Lu-Pt-In compound LuPt2In (#194) by r2SCAN meta-GGA => volumetric mass density 14.42 g/cm3, energy relative to the most stable decomposition products -18 meV atom⁻¹, atomization energy per atom 5.58 eV atom⁻¹, DOS at E_F 0.53 per eV per atom
La3MoO7 (P212121) by r²SCAN+U => volumetric mass density 6.31 g/cm3, energy relative to the most stable decomposition products -5 meV atom⁻¹
CsSc4B4O2N (#160) by r2SCAN meta-GGA => volumetric mass density 4.56 g/cm3, energy relative to the most stable decomposition products 146 meV atom⁻¹, atomization energy per atom 6.02 eV atom⁻¹, DOS at E_F 0.21 per eV per atom
SnGe6As (#164) by r²SCAN+rVV10 => volumetric mass density 5.49 g/cm3, energy relative to the most stable decomposition products 21 meV atom⁻¹, atomization energy per atom 3.86 eV atom⁻¹, DOS at E_F 0.14 per eV per atom
Mg6Zn5In2Sb2O18F2 (#82) by r2SCAN meta-GGA => volumetric mass density 5.29 g/cm3, energy relative to the most stable decomposition products 38 meV atom⁻¹, atomization energy per atom 4.51 eV atom⁻¹
Ba2MgNb4O9 (P4/mmm) by r2SCAN meta-GGA => volumetric mass density 6.17 g/cm3, energy relative to the most stable decomposition products 187 meV atom⁻¹, atomization energy per atom 6.28 eV atom⁻¹, DOS at E_F 0.18 per eV per atom
Na-Li-Ti-Ga compound NaLi2Ti2Ga3 (#129), NSP calculation by r²SCAN+rVV10 => volumetric mass density 3.71 g/cm3, atomization energy per atom 3.26 eV atom⁻¹, DOS at E_F 0.437 per eV per atom
Hf2SiN4 (#227) by DFT (PBEsol) => volumetric mass density 9.15 g/cm3, energy relative to the most stable decomposition products 235 meV atom⁻¹, DOS at E_F 0.19 per eV per atom
La2PdGa (Imma) by r2SCAN meta-GGA => volumetric mass density 7.04 g/cm3, energy relative to the most stable decomposition products 13 meV atom⁻¹, atomization energy per atom 4.46 eV atom⁻¹, DOS at E_F 0.69 per eV per atom
Ni18Ge7Si2 (#160) by r2SCAN meta-GGA => volumetric mass density 8.59 g/cm3, energy relative to the most stable decomposition products 5 meV atom⁻¹, atomization energy per atom 4.78 eV atom⁻¹, DOS at E_F 0.26 per eV per atom
radium titanium nitride (RaTiN2) (#64) by r²SCAN+rVV10 => volumetric mass density 6.78 g/cm3, energy relative to the most stable decomposition products -114 meV atom⁻¹, atomization energy per atom 5.51 eV atom⁻¹
nickel aluminum oxide (Ni3Al9O16) (#1) by r2SCAN meta-GGA => volumetric mass density 4.28 g/cm3, energy relative to the most stable decomposition products 84 meV atom⁻¹, atomization energy per atom 6.07 eV atom⁻¹
TiNiGe half-Heusler by DFT (PBEsol) => volumetric mass density 6.81 g/cm3, energy relative to the most stable decomposition products -91 meV atom⁻¹ [expt.: TiNiGe (NiTiSi type, Pnma): density = 7.11 g/cm³ (293 K, X-ray density, X-ray diffraction)]
LiAlSi2C3 (#194) by r2SCAN meta-GGA => volumetric mass density 2.85 g/cm3, atomization energy per atom 5.45 eV atom⁻¹
Ca6Sc15Th2HfO32 (Pm) by r2SCAN meta-GGA => volumetric mass density 5.11 g/cm3, energy relative to the most stable decomposition products 89 meV atom⁻¹, DOS at E_F 0.20 per eV per atom
calcium yttrium thorium telluride (CaY2ThTe6) (#162) by r²SCAN+rVV10 => volumetric mass density 5.60 g/cm3, atomization energy per atom 4.83 eV atom⁻¹
K2SiO3 (#63) by r2SCAN meta-GGA => volumetric mass density 2.59 g/cm3, energy relative to the most stable decomposition products 20 meV atom⁻¹, atomization energy per atom 5.00 eV atom⁻¹ [expt.: K2SiO3 (phase not stated): density = 2.27 g/cm³]
tin silicide (Sn2Si15) (#17) by r²SCAN+rVV10 => volumetric mass density 2.95 g/cm3, atomization energy per atom 4.61 eV atom⁻¹
Sc2Zr2Mn3Ni3Ru2 (#187) by r2SCAN meta-GGA => volumetric mass density 7.53 g/cm3, energy relative to the most stable decomposition products 99 meV atom⁻¹, atomization energy per atom 5.01 eV atom⁻¹, DOS at E_F 0.77 per eV per atom
nickel boride (Ni17B8) (#225) by revTPSS => volumetric mass density 7.78 g/cm3, DOS at E_F 0.41 per eV per atom
scandium cobalt boride (ScCo3B2) (#191) by r2SCAN meta-GGA => volumetric mass density 6.67 g/cm3, energy relative to the most stable decomposition products 7 meV atom⁻¹, atomization energy per atom 5.56 eV atom⁻¹, DOS at E_F 0.33 per eV per atom
titanium nitride (Ti11N13) (#69) by r2SCAN meta-GGA => volumetric mass density 4.89 g/cm3, atomization energy per atom 6.52 eV atom⁻¹, DOS at E_F 0.226 per eV per atom
MnFe6Co4Al (Pmma) by r2SCAN meta-GGA => volumetric mass density 7.66 g/cm3, energy relative to the most stable decomposition products 14 meV atom⁻¹, atomization energy per atom 4.69 eV atom⁻¹, DOS at E_F 0.29 per eV per atom
strontium magnesium silicide (Sr15Mg16Si16) (#107) by r2SCAN meta-GGA => volumetric mass density 2.90 g/cm3, energy relative to the most stable decomposition products 32 meV atom⁻¹, atomization energy per atom 3.18 eV atom⁻¹, DOS at E_F 0.18 per eV per atom
Hf3Zn5 (R-3m) by r2SCAN meta-GGA => volumetric mass density 10.80 g/cm3, energy relative to the most stable decomposition products 29 meV atom⁻¹, atomization energy per atom 3.55 eV atom⁻¹, DOS at E_F 0.41 per eV per atom
Ge2Si5H2 (#39) by r²SCAN+D4 => volumetric mass density 2.58 g/cm3, energy relative to the most stable decomposition products 35 meV atom⁻¹
Y3Ga2 (P4/mbm) by r2SCAN meta-GGA => volumetric mass density 5.31 g/cm3, energy relative to the most stable decomposition products 30 meV atom⁻¹, atomization energy per atom 4.23 eV atom⁻¹, DOS at E_F 0.77 per eV per atom
BiMg16Zr7O32 (P2/m) by r2SCAN meta-GGA => volumetric mass density 3.98 g/cm3, energy relative to the most stable decomposition products 104 meV atom⁻¹, atomization energy per atom 5.92 eV atom⁻¹
Lu-In compound LuIn3 (#221) by MS2 => volumetric mass density 9.30 g/cm3, DOS at E_F 0.49 per eV per atom
Sc6As5S (C2/m) by r2SCAN meta-GGA => volumetric mass density 4.67 g/cm3, energy relative to the most stable decomposition products -3 meV atom⁻¹, atomization energy per atom 5.16 eV atom⁻¹, DOS at E_F 0.18 per eV per atom
Hf2B2O7 (#92) by r2SCAN meta-GGA => volumetric mass density 7.85 g/cm3, atomization energy per atom 7.23 eV atom⁻¹
monoclinic FeAsO4 (#14) by r2SCAN meta-GGA => volumetric mass density 4.30 g/cm3, energy relative to the most stable decomposition products -29 meV atom⁻¹, atomization energy per atom 4.61 eV atom⁻¹ [expt.: density = 4.32 g/cm³ (monoclinic, single crystal, specific gravity)]